According to r²SCAN, La₂Rh₆P in Fm-3m has an enthalpy of formation of -0.8 eV atom⁻¹.
According to HSE06, pyrite-type SnO₂ in Pa-3 has a computed smallest direct band-gap energy Eg,dir of 2.79 eV, a crystallographic density Dx of 7.61 g cm⁻³ and a formation energy ΔEcp relative to the most competing phases of 115 meV per atom. As measured, SnO2 (P42/mnm) has a band gap of 3.5 eV (n-type electrode). As measured, SnO2 (cassiterite, tetragonal, P42/mnm) has a density of 6.992 g/cm³ (X-ray).
According to r2SCAN+rVV10, Mg₃Cd in Pm-3m has a computed bandgap energy of 0.0 eV.
According to r²SCAN, Lu5Pd2Bi in I4/mcm has a modulus of rigidity (G) of 26 GPa and a Young's modulus of 71 GPa.